DFT results

Within r²SCAN, Ta at the coincidence-lattice interface of Ru(0001) on Ti(0001) (substituting on the most open Ru site, one solute atom per 1.01 nm², matched at 16:13 surface cells, rotated by 13.9°, Ti strained by 2.2% and 2.2%) (remark: not checked against measurements; an idealized interface, with no sites tried inside the Ti) is found to have a segregation energy from a substitutional site in bulk Ru (negative if bound) of 0.49 eV. hcp Ru (112̄4)[11̄00] symmetric tilt grain boundary containing P (1 solute atom per 0.65 nm²) was studied in GGA-PBEsol (remark: the same calculation in r2SCAN missed its lab check), where its segregation energy from a substitutional site in bulk Ru (negative if bound) (most stable site) equals -2.22 eV. interfacial Cu in the Ru(0001)/bcc-Ta(110) coincidence-lattice supercell (0.76 nm² of interface per solute atom, supercell with 6:5 surface cells, rotation angle 19.5°, in-plane strains in Ta of 0.2% and -1.8%) was studied in RPBE (remark: not checked against measurements; an idealized interface, with no sites tried inside the Ta), where its segregation energy from a substitutional site in bulk Ru (negative if bound) (most stable site) equals -0.47 eV. Within r²SCAN, Ni at the Ru(0001)/TiN(111) coincidence interface with Ti-terminated TiN (solute at an Ru site, 1.2 Å from the interface plane, 1.01 nm² of interface per solute atom, matching 16:13 surface unit cells, rotated 13.9°, TiN at 0.3% and 0.3% strain) (remark: not checked against measurements; an idealized interface, with no sites tried inside the TiN) is found to have a segregation energy from a substitutional site in bulk Ru (negative if bound) of -0.58 eV. Mg at the coincidence-site-lattice interface Ru(0001)/β-Si₃N₄(0001) (most favourable interstitial site, a single solute atom per 1.58 nm², 25:3 in-plane cell ratio, misoriented by 30°, Si₃N₄ strained 2.6%/2.6%) was studied in r²SCAN (remark: not checked against measurements; an idealized interface, with no sites tried inside the Si3N4), where its segregation energy from a substitutional site in bulk Ru (negative if bound) equals -2.02 eV. Zn at the coincidence interface of Ru(0001) with Al-terminated α-Al2O3(0001) (1 solute per 0.76 nm², 3:1 surface unit cell match, twist angle 30°, Al₂O₃ strain -1.6% and -1.6%) was studied in r²SCAN (remark: not checked against measurements; an idealized interface, with no sites tried inside the Al2O3; the cell's two interfaces act on each other across the thin layer), where its segregation energy from a substitutional site in bulk Ru (negative if bound) (most stable site) equals -0.84 eV. Within r²SCAN, Co-segregated Ru(0001)/3C-SiC(111) coincidence interface, Si-terminated (on the highest-compression Ru site, 1 solute per 0.76 nm², 4:3 surface-cell ratio, 30° in-plane rotation, SiC under 1.4% and 1.4% strain) (remark: not checked against measurements; an idealized interface, with no sites tried inside the SiC) is found to have a segregation energy from a substitutional site in bulk Ru (negative if bound) of -0.10 eV. Mo at the coincidence interface of Ru(0001) with O-terminated α-quartz SiO2(0001) (one solute atom per 0.82 nm², matched at 13:4 surface cells, rotated by 13.9°, SiO2 strained by -0.9% and -0.9%) was studied in RPBE (remark: not checked against measurements; an idealized interface, with no sites tried inside the SiO2), where its segregation energy from a substitutional site in bulk Ru (negative if bound) (most stable site) equals -1.01 eV.